Computed values

[rVV10] AsP in #166, Te dopant on a P site, on 1 of 26 sublattice sites: substitution energy E_sub = 0.93 eV
[r²SCAN] NbTeBr3 in #13, Se dopant on a Te site, on 1 of 8 sublattice sites (remark: doubtful: it includes the strain energy of another functional's geometry): substitution energy E_sub = -0.41 eV
[r²SCAN] CoAgAl2 in P-3m1, Hg substituting for Al, 1 in 18 (remark: doubtful): substitution energy E_sub = 1.28 eV
[BEEF-vdW] brownmillerite dicalcium aluminate, Ta dopant on an Al site (4-fold site), on 1 of 8 sublattice sites (remark: doubtful: it includes the strain energy of another functional's geometry): substitution energy E_sub = 3.99 eV
[r2SCAN+SOC] LaZrN2 in R-3m, Pb substituting for Zr, 1 in 7: substitution energy E_sub = 6.22 eV
[PBEsol] D022 TaAl3 in I4/mmm, Zr substituting for Ta, 1 in 9: substitution energy E_sub = -0.60 eV
[PBEsol] ordered In0.6Ga0.4Sb in #22, As dopant on a Sb site (site 3 of 3), on 1 of 15 sublattice sites: substitution energy E_sub = -0.23 eV
[r²SCAN] Al4RhEuSi2 in #123, Ru dopant on a Rh site, on 1 of 4 sublattice sites: substitution energy E_sub = 0.84 eV
[PBEsol] D022 niobium trialuminide in #139, Co dopant on an Al site (site 2 of 2), on 1 of 27 sublattice sites: substitution energy E_sub = 1.15 eV
[LDA] NaBrF2 in P63/mmc, Te substituting for Br, 1 in 8 (remark: doubtful: the cell's symmetry or starting geometry may have kept it from a lower structure): substitution energy E_sub = 0.72 eV
[r²SCAN] PtY2N2 in #139, O dopant on a N site, on 1 of 10 sublattice sites: substitution energy E_sub = -2.88 eV
[optPBE-vdW] Ga3ZnAu4Ba2 in #21, Al dopant on a Ga site (4-fold site), on 1 of 9 sublattice sites (remark: doubtful: it includes the strain energy of another functional's geometry): substitution energy E_sub = -0.09 eV
[HSE06] CuAg2SiS4 in #82, Al dopant on a Si site, on 1 of 4 sublattice sites: substitution energy E_sub = 0.16 eV
[MS0] Cs2Sr2AsBi in #99, Sn dopant on a Bi site, on 1 of 4 sublattice sites (remark: doubtful: it includes the strain energy of another functional's geometry): substitution energy E_sub = 1.58 eV
[PET-OMat-S (machine-learned potential)] IrSb in #194, Cu dopant on an Ir site, on 1 of 24 sublattice sites: substitution energy E_sub = 0.10 eV
[r²SCAN] 4H-zinc sulphide, Sb dopant on a S site (site 2 of 2), on 1 of 16 sublattice sites: substitution energy E_sub = 3.39 eV
[optB88-vdW] Sc12ZnIn3 in P4/mmm, Pb substituting for In (site 2 of 2), 1 in 6 (remark: doubtful: it includes the strain energy of another functional's geometry): substitution energy E_sub = 0.00 eV
[r²SCAN] bismuth orthosilicate in #220, Re dopant on a Bi site, on 1 of 8 sublattice sites: substitution energy E_sub = 3.36 eV
[PBEsol] MnYGe in #62, Zn dopant on a Mn site, on 1 of 8 sublattice sites: substitution energy E_sub = -0.43 eV
[r²SCAN] α-copper(II) orthovanadate, Bi dopant on a Cu site (4-fold site), on 1 of 6 sublattice sites (remark: doubtful): substitution energy E_sub = -0.43 eV
[r2SCAN+rVV10] MnFe3PdNi in Pm, Co substituting for Pd, 1 in 6 (remark: doubtful: it includes the strain energy of another functional's geometry): substitution energy E_sub = 0.27 eV
[HSE06] Tl3PO4 in P63, Ge substituting for P, 1 in 4 (remark: doubtful: it includes the strain energy of another functional's geometry): substitution energy E_sub = 5.37 eV
[HSE06] GaNi4Sc2Ge3 in #115, Zn dopant on a Ge site (4-fold site), on 1 of 12 sublattice sites (remark: doubtful: it includes the strain energy of another functional's geometry): substitution energy E_sub = 0.78 eV
[PBEsol] ilmenite zinc metastannate, Ta dopant on a Zn site, on 1 of 8 sublattice sites: substitution energy E_sub = -1.38 eV